Calculated properties

Q: What does r²SCAN give for an ordinary Si-Si bond close to the interface of SiO2 with Si0.75Ge0.25(001) coherently strained to Si (1.6 Å into the Si0.75Ge0.25 from interface 1, total charge 0, reaction: Si-Si + H2S → Si-SH + H-Si) (remark: one path at one site in one model; an end point may not be fully relaxed; the reactants have a lower arrangement; not checked against measurements)?
A: The E_IS relative to neutral site + H2S(g) is 0.77 eV.